Calculated properties

| Formula | System | Functional | Remark | Result |
|---|---|---|---|---|
| gas-phase oxidative addition Ir(hfac)(CO)2 + N2H4 → Ir(hfac)(NH2)2(CO)2 | hfac: hexafluoroacetylacetonate | transition-state theory with Eckart tunneling on ωB97M-V//ωB97X-D3(BJ) | this method missed its lab check on rates; spin-contaminated; may be far slower at low pressure | log10 of the high-pressure-limit rate constant (cm³ molecule⁻¹ s⁻¹) at 100 °C -40.1; log10 of the high-pressure-limit rate constant (cm³ molecule⁻¹ s⁻¹) at 200 °C -34.7; log10 of the high-pressure-limit rate constant (cm³ molecule⁻¹ s⁻¹) at 300 °C -31.1; log10 of the high-pressure-limit rate constant (cm³ molecule⁻¹ s⁻¹) at 400 °C -28.6 |
| hexagonal BN | defect pair of a N antisite on the B site and Mg substituting for B, at the measured lattice, charge +2, spin 1/2, about C1 symmetry, nucleus: N with 3 N at 1.27 to 1.36 Å, part of the defect, 4.04 Å from the atom with the most spin | PBEsol on HSE06 geometries | - | ¹⁴N Fermi contact hyperfine constant -0.21 MHz; ¹⁴N anisotropic hyperfine constant b (A∥ = a + 2b) -0.28 MHz; quadrupolar coupling constant C<sub>Q</sub> for nitrogen-14 1.33 MHz; local spin population from Voronoi analysis -0.002 electrons |
| P at the Σ9 (111)/(-1-15)[1-10] asymmetric tilt grain boundary in fcc Cu | substituting on the most compressed Cu site, one solute atom per 1.00 nm² | DFT-r2SCAN | this method missed its lab check | E<sub>seg</sub> vs. substitutional solute in bulk Cu (E<sub>seg</sub> < 0: segregation favored) -0.43 eV |
| aqueous [Pt(C2H3O2)(OH)3(H2O)2] | octahedral, singlet, ligand bound by 1 carboxyl O; ligand, in any protonation state: acetate | ωB97M-V/SMD//B3LYP-D4 with 12 explicit outer waters | - | total intrinsic atomic orbital (IAO) charge on the outer waters 0.03 e |
| wurtzite GaN | W substituting for Ga, charge state +1, 2 unpaired electrons, free-carrier scattering neglected, defect concentration 1 × 10²⁰ cm⁻³, directionally averaged | HSE06 (partly with r²SCAN force constants) + T-matrix and Boltzmann transport | the same calculation in r2SCAN missed its lab check on dopants that give free carriers; the defect's scattering is probably a little low; leaves out scattering by the defect's spin or reorientation; from a small supercell, whose images affect the defect strongly | 300 K lattice thermal conductivity with phonon MFPs boundary-limited to 20 nm 16.6 W/(m K); 300 K lattice thermal conductivity with phonon MFPs boundary-limited to 100 nm 34.5 W/(m K); 300 K lattice thermal conductivity with phonon MFPs boundary-limited to 1000 nm 56.9 W/(m K) |
| the gas-phase dissociative ionization e⁻ + LaCl2(NHtBu) → LaCl(NHtBu) + Cl⁺ + 2 e⁻ | - | r²SCAN-D4//ωB97X-D3(BJ) | not checked against measurements | thermodynamic threshold energy at 0 K 18.31 eV |
| diamond (C) | S–vacancy pair, charge -1, spin 1/2, about D3d symmetry, nucleus: C with 4 C at 1.54 to 1.55 Å, 5.67 Å from the atom with the most spin, mean of 6 alike | r²SCAN on HSE06 geometries | - | local spin population from Voronoi analysis 0.004 electrons |
| W vacancy near the interface of h-BN on single-layer WSe<sub>2</sub> | depth 3.2 Å in the WSe<sub>2</sub> monolayer from interface 2, 6 Se neighbours | HSE06+D3(BJ) | one site in one model; includes a wider rearrangement of the stack; the carrier is trapped on other atoms nearby; not converged with the cell's size; this method missed its lab check | U_eff = E(q+1) + E(q−1) − 2E(q) at q = 0 0.60 eV; U_eff = E(q+1) + E(q−1) − 2E(q) at q = -1 0.63 eV; U_eff = E(q+1) + E(q−1) − 2E(q) at q = -2 0.67 eV |
| CH4 adsorbed on amorphous Si3N4 with 4.3 F and 4.3 NH per nm² | coverage 0.86 per nm², intact | r²SCAN+rVV10 | one small patch, and a learned potential made the glass; the surface is metastable, as it has a lower form | E<sub>def</sub>(surface) 0.00 eV; molecular deformation energy on adsorption 0.00 eV; E<sub>int</sub> between the deformed adsorbate and surface -0.23 eV; non-local van der Waals contribution to the adsorption energy -0.14 eV; adsorption ΔZPE 0.03 eV; highest harmonic wavenumber of the adsorbate 3140 cm⁻¹ |
| reaction Co(tmeda)(C2H5)Cl* → Co(tmeda)Cl* + C2H5* on Co(0001) | tmeda: tetramethylethylenediamine | r²SCAN+rVV10//rev-vdW-DF2 | this method puts whole depositions too far uphill; a pose with a barely broken bond is lower | reaction energy E<sub>rxn</sub>, non-interacting separate adsorbates -0.98 eV |
| amorphous Ga-Zn mixed oxide with a molar Ga-to-Zn ratio of 1:1 | O atom (bonded to 2 Ga and 1 Zn; 3.96 Å from the defect) at interstitial H (charge +1; as a hydroxyl; nearest metals Ga at 2.4 Å, Zn at 2.6 Å, Ga at 2.7 Å, Zn at 2.9 Å and Ga at 3.1 Å) | HSE06 on r²SCAN geometries | such values missed their lab check; a learned potential made the glass | C_Q (e²qQ/h) of ¹⁷O 4.98 MHz |
| amorphous In-Ga mixed oxide with a molar In-to-Ga ratio of 2:1 | O atom (bonded to 3 In and 1 Ga; 3.13 Å from the defect) at an O vacancy holding one H (charge +1; as H on metal; the missing O was bonded to 2 In and 1 Ga; nearest metals Ga at 1.9 Å, In at 2.3 Å, In at 2.6 Å, In at 3.2 Å and In at 3.4 Å) | DFT-r2SCAN | such values missed their lab check; a learned potential made the glass | C_Q (e²qQ/h) of ¹⁷O 2.90 MHz; quadrupole asymmetry parameter η 0.76 |